{"compound": "rhombohedral Bi₃Te₄", "space_group": "#166", "method": "r²SCAN+rVV10", "resistivity × MFP, worst axis [×10⁻¹⁶ Ω m²]": 39.9}
{"compound": "orthorhombic Zn₅Pt₆Si", "space_group": "#71", "method": "r2SCAN", "resistivity × MFP, worst axis [×10⁻¹⁶ Ω m²]": 20.9}
{"compound": "tetragonal IrNiBaSi₂", "space_group": "#119", "method": "r2SCAN", "resistivity × MFP, worst axis [×10⁻¹⁶ Ω m²]": 59.8}
{"compound": "tetragonal Au₉Ag₂Sb", "space_group": "#123", "method": "r2SCAN", "resistivity × MFP, worst axis [×10⁻¹⁶ Ω m²]": 15.4}
{"compound": "rhombohedral Al₄Pd₂RhLa", "space_group": "#166", "method": "r2SCAN", "resistivity × MFP, worst axis [×10⁻¹⁶ Ω m²]": 25.3}
{"compound": "orthorhombic SnPdNb₂", "space_group": "#71", "method": "r2SCAN", "resistivity × MFP, worst axis [×10⁻¹⁶ Ω m²]": 25.0}
{"compound": "TaRuSi", "space_group": "P-62m", "method": "r2SCAN", "resistivity × MFP, worst axis [×10⁻¹⁶ Ω m²]": 25.6}
{"compound": "orthorhombic Al₆Pt₅La₃", "space_group": "#59", "method": "r2SCAN", "resistivity × MFP, worst axis [×10⁻¹⁶ Ω m²]": 50.4}
{"compound": "orthorhombic Ni₅YGe₃", "space_group": "#62", "method": "r2SCAN", "resistivity × MFP, worst axis [×10⁻¹⁶ Ω m²]": 38.4}
{"compound": "HfAuAl2", "space_group": "P4/mmm", "method": "r2SCAN", "resistivity × MFP, worst axis [×10⁻¹⁶ Ω m²]": 13.7}
{"compound": "monoclinic AuAgTe", "space_group": "#12", "method": "r²SCAN+rVV10", "resistivity × MFP, worst axis [×10⁻¹⁶ Ω m²]": 88.0}
{"compound": "AgAuTe2S2", "space_group": "P2/c", "method": "r²SCAN+rVV10", "resistivity × MFP, worst axis [×10⁻¹⁶ Ω m²]": 509}
{"compound": "trigonal Bi₂AuNi", "space_group": "#164", "method": "r2SCAN", "resistivity × MFP, worst axis [×10⁻¹⁶ Ω m²]": 19.4}
{"compound": "orthorhombic Sn₄Pd₂LaBa", "space_group": "#38", "method": "r2SCAN", "resistivity × MFP, worst axis [×10⁻¹⁶ Ω m²]": 40.2}
{"compound": "tetragonal SnLaSb₂", "space_group": "#129", "method": "r²SCAN+rVV10", "resistivity × MFP, worst axis [×10⁻¹⁶ Ω m²]": 30.2}
{"compound": "orthorhombic HfGeSi", "space_group": "#63", "method": "r2SCAN", "resistivity × MFP, worst axis [×10⁻¹⁶ Ω m²]": 44.5}